{"formula": "wolframite-type iron(II) molybdate (001)", "case": "film 4.9 angstroms in thickness", "xc": "DFT-r2SCAN", "net magnetic moment [μB per atom]": 0.67}
{"formula": "Al3NiCo2 (11-20)", "sg": "No. 156", "case": "film 8.1 angstroms in thickness", "xc": "DFT-r2SCAN", "net magnetic moment [μB per atom]": 0.54}
{"formula": "Fe3Mn5Nb8", "sg": "No. 221", "xc": "DFT-HSE06", "net magnetic moment [μB per atom]": 0.26}
{"formula": "Ni3Cu", "sg": "P4/mmm", "case": "(110) surface, 3.5 Å film", "xc": "vdW-DF-cx", "net magnetic moment [μB per atom]": 0.50}
{"formula": "PdSmKO3", "sg": "No. 12", "xc": "HLE17", "net magnetic moment [μB per atom]": 0.83}
{"formula": "NbMoCo4", "sg": "P-3m1", "xc": "LDA+SOC", "remark": "doubtful", "net magnetic moment [μB per atom]": 0.00}
{"formula": "VMnKF6", "sg": "No. 149", "xc": "DFT-PBEsol", "net magnetic moment [μB per atom]": 0.78}
{"formula": "Pd10Mn (001)", "sg": "No. 12", "case": "film 11.8 angstroms in thickness", "xc": "DFT-PBEsol", "net magnetic moment [μB per atom]": 0.47}
{"formula": "Ni2PtFe (100)", "sg": "No. 139", "case": "film 5.5 angstroms in thickness", "xc": "DFT-PBEsol", "net magnetic moment [μB per atom]": 1.21}
{"formula": "Fe3As (10-10)", "sg": "No. 194", "case": "film 4.3 angstroms in thickness", "xc": "optB86b-vdW", "net magnetic moment [μB per atom]": 1.64}
{"formula": "CoRhTi4", "sg": "No. 123", "xc": "DFT (LDA)", "net magnetic moment [μB per atom]": 0.00}
{"formula": "Ni2PtRh (110)", "sg": "No. 99", "case": "film 3.8 angstroms in thickness", "xc": "DFT-r2SCAN", "net magnetic moment [μB per atom]": 0.86}
{"formula": "IrTiHf2O8", "case": "film, in (010) orientation,, ~10 Å slab cut parallel to the {110} planes of the tetragonal parent structure", "xc": "DFT-r2SCAN", "net magnetic moment [μB per atom]": 0.08}
{"formula": "MnPt3Sb8", "sg": "R-3", "case": "(0001) surface, 7.4 Å film", "xc": "DFT-r2SCAN", "remark": "not the ground state", "net magnetic moment [μB per atom]": 0.19}
{"formula": "Mn2YGe2 (100)", "sg": "No. 139", "case": "film 7.8 angstroms in thickness", "xc": "DFT-HSE06", "net magnetic moment [μB per atom]": 1.43}
{"formula": "Al5CuMn4 (110)", "sg": "No. 123", "case": "film 5.8 angstroms in thickness", "xc": "DFT-PBEsol", "net magnetic moment [μB per atom]": 1.08}
{"formula": "Rh2CrTe4 (110)", "sg": "No. 12", "case": "film 7.5 angstroms in thickness", "xc": "DFT-r2SCAN", "net magnetic moment [μB per atom]": 0.57}
{"formula": "PtCo2Rh", "case": "film, in (100) orientation,, approximately 7 Å thick", "xc": "DFT-PBEsol", "net magnetic moment [μB per atom]": 1.21}
{"formula": "Sr2MgRhO6", "sg": "I4/m", "case": "(100) surface, 11.0 Å film", "xc": "DFT-PBEsol", "remark": "not the ground state; doubtful", "net magnetic moment [μB per atom]": 0.09}
{"formula": "Mn2YGeSi", "case": "film, in (100) orientation,, around 8 angstroms thick, outermost manganese swapped out for iron", "xc": "DFT-r2SCAN", "net magnetic moment [μB per atom]": 1.01}
{"formula": "Hf4CoZn", "sg": "P4/mmm", "xc": "DFT-HSE06", "net magnetic moment [μB per atom]": 0.17}
{"formula": "Mg2MnNi3", "sg": "P63/mmc", "case": "(10-10) surface, 8.4 Å film", "xc": "DFT-r2SCAN", "net magnetic moment [μB per atom]": 0.76}
{"formula": "Au3Mn", "case": "film, in (100) orientation,, approximately 8 Å thick", "xc": "DFT-PBEsol", "net magnetic moment [μB per atom]": 1.07}
{"formula": "CrZrTaC3", "sg": "Imm2", "case": "(010) surface, 6.7 Å film", "xc": "DFT-r2SCAN", "net magnetic moment [μB per atom]": 0.38}